Crystal & Symmetry & Case & Method & Remark & Result \\
\hline
InGaO3 & R3c & +1.6% uniaxial strain along [11-20] & SevenNet-l3i5 (machine-learned potential) & without LO-TO splitting & highest-frequency Γ mode without LO–TO splitting 599 cm⁻¹ \\
MoSeTe & - & sheet, +2.4% biaxial strain in its plane & r2SCAN & doubtful & VBM depth below vacuum 5.66 eV \\
SnGeBi2S5 & R3m & - & rev-vdW-DF2 & - & ΔE$_f$ -0.42 eV atom⁻¹ \\
Rb$_2$Cu$_2$Cl$_3$Br$_3$ & No. 8 & ε_[100] = -1%, uniaxial & PBEsol & - & calculated band-gap energy 0.00 eV \\
SnSi3 & P3m1 & +0.8% uniaxial strain along [11-20] & LDA & - & wavenumber of the lowest-lying optical phonon at the Brillouin zone centre (negative if imaginary) 64.36 cm⁻¹ \\
NiMgZn$_2$ & No. 123 & - & PET-OMat-S (machine-learned potential) & - & C44 72.40 GPa; ν$_H$ 0.330 \\
Ta2V3CN4 & P3m1 & +2.4% biaxial strain in the (10-10) plane & revPBE & - & calculated band-gap energy 0.00 eV \\
TaRuS$_4$ & No. 14 & at 10 GPa & r2SCAN & - & atomic volume 15.9 Å³/atom \\
ScGaAl$_2$S$_6$ & No. 146 & - & PBE & - & average electron effective mass 0.85 m0 \\
In$_3$O$_4$Br & No. 123 & at 4 GPa & PBEsol & - & unit cell dimension a 3.802 Å; c-axis length 8.227 Å; ρ$_{calc}$ 6.821 g cm⁻³; mean nearest-neighbour (NN) spacing 2.259 Å; minimum distance from Br to its nearest neighbors 3.346 Å; longest Br bond length in the first coordination shell 4.114 Å \\
PbMgO$_2$ & No. 129 & - & MACE-MPA-0 (machine-learned potential) & doubtful: it relaxed to a cell whose proportions differ from the given one's by over 8% & atomic volume 17.9 Å³/atom \\
Zr$_4$Co$_7$Ge$_6$ & No. 229 & - & PBE & - & average DOS within approximately ±0.4 eV of the Fermi level 0.508 states/eV per atom \\
HfZr$_2$TiN$_4$ & No. 25 & biaxially strained by +2% in the (001) plane, cell otherwise fixed & r2SCAN & - & strain energy per atom 17.34 meV/atom; average in-plane stress (tensile positive) 12.00 GPa \\
Pb2ZrTiO6 & P4/mmm & at 5 GPa, started as Cmmm & PBE & - & atomic volume 13.2 Å³/atom \\
monoclinic Mo₄SSeTe₆ & Pm, #6 & - & r2SCAN+rVV10 & doubtful: it includes the strain energy of another functional's geometry & ΔE$_f$ -0.43 eV atom⁻¹ \\
PbMgSe$_2$ & No. 8 & - & HSE06@PBE & - & calculated band-gap energy 1.03 eV \\